According to r²SCAN+rVV10, the reaction O-AlEt2* → O-AlHEt* + CH2=CH2 (β-hydride elimination; following O-H* + AlEt3 → O-AlEt2* + C2H6; the grafted Al is bonded to one O and one OH of the surface) on low-cristobalite SiO2(101) with 4.9 single silanol groups per square nanometre (1.63 nm² cell) has a ZPE contribution to the activation energy of -0.15 eV and a ZPE contribution to the reaction energy, taken to the separated products of -0.20 eV.
According to r²SCAN+rVV10, the reaction O-H* + MoO2Cl2 → O-MoO2Cl* + HCl (first ligand exchange) on Si0.5Ge0.5(100), with OH on each dimer's Si and H on its Ge, on alternate sides of the row (1.22 nm² cell) (remark: one random arrangement of the alloy) has a ZPE contribution to the surface reaction barrier Ea, referenced to the adsorbed reactant of -0.15 eV, a ZPE(TS) − ZPE(separated reactants) of -0.11 eV, a zero-point vibrational contribution to ΔE_ads in the pre-reaction state of 0.03 eV and a zero-point vibrational contribution to the energy of reaction, from isolated reactants to isolated products of -0.11 eV.
According to r²SCAN+rVV10, the reaction GeCl2(g) → GeCl2* (addition to dangling bonds; the Ge atom bridges the two sites) at two bonded surface atoms (bare Si and bare Si) on otherwise H-covered Si(110) (1.25 nm² cell) has a ZPE contribution to the surface reaction barrier Ea, referenced to the adsorbed reactant of 0.00 eV, a ZPE(TS) − ZPE(separated reactants) of 0.02 eV and a ZPE(product) − ZPE(separated reactants) of 0.06 eV.